HSE06 hybrid DFT run on orthorhombic Ti3PN(110) slab [Cmcm, No. 63], slab thickness = 6.0 Å finished: work function = 3.55 eV
DFT-LDA run on BaSr4Ca8 [C2/m], (100) surface, 18.9 Å film (remark: doubtful: it includes the strain energy of another functional's geometry) finished: surface energy = 0.75 J/m²
PET-OMAD-S (machine-learned potential) run on Ba2HfSe4 [I4/mmm] finished: formation energy = -1.74 eV per atom
r²SCAN+rVV10 run on monoclinic TlGeF2Br [P2_1/m, No. 11], nanosheet, 1L nanosheet (remark: doubtful: it includes the strain energy of another functional's geometry) finished: formation energy = -1.67 eV per atom